Computed values

At the PBEsol level, LuAlO3 in P3m1 shows a mean atomic volume of 11.4 Å³ per atom. At the PBE level, SnCu2Ag in F-43m shows a near-Fermi-level density of states (DOS, window half-width ≈ 0.2 eV) of 0.232 states/eV per atom and a mean Fermi velocity ⟨v_F⟩ of 11.42 10⁵ m/s. According to PBE0, 4H-silicon carbide (-2.4% biaxial strain in the (0001) plane, other dimensions held) has a computed lowest direct band-gap energy E_dir of 5.260 eV. Experiment gives unstrained SiC (cubic, F-43m) a smallest direct gap of 6.0 eV (300 K). According to LDA, an isolated sheet of PbGeAs2 (on the lattice of PbSiAs2) has a near-Fermi-level density of states (DOS, window half-width ≈ 0.2 eV) of 0.201 states/eV per atom.